Within r²SCAN+rVV10, the reaction Si-H* + BCl3 → Si-BCl2* + HCl (ligand exchange on a hydrogen-ended surface) on H-terminated Si(111) (one H per surface Si atom) (simulation cell of area 1.15 nm²) is found to have a change in the cell's outward dipole (at the transition state, from the surface before the step) of -0.30 e Å, a Hirshfeld charge of the reacting Si atom (at the transition state) of 0.05 e, a Hirshfeld charge of the reacting H atom (at the transition state) of 0.01 e, a Hirshfeld charge of the reacting B atom (at the transition state) of 0.07 e, a Hirshfeld charge of the reacting Cl atom (at the transition state) of -0.08 e and a change in the cell's outward dipole (after the step, with any gaseous product gone, from the surface before the step) of -0.06 e Å.